With HSE06-D3(BJ)//r2SCAN+rVV10, we obtain for the reaction CCl4(g) → CCl3* + Cl* (dissociative adsorption; CCl3 goes to the Sb atom and Cl to the Ga atom) at two bonded surface atoms (bare Ga and bare Sb) on unpassivated clean GaSb(110) surface (1.58 nm² cell) (remark: not checked against measurements) an adsorption energy before reaction (negative if bound) of -0.56 eV and a ΔE$_{rxn}$ from the separated reactants to the product of -2.31 eV.